Computed values

## Pt6CoNiSi8 (No. 8)
DFT-PBE results
remark: doubtful: it includes the strain energy of another functional's geometry
enthalpy of mixing ΔH_mix from the Cmc21 end members Pt3NiSi4 and Pt3CoSi4: 0.001 meV per atom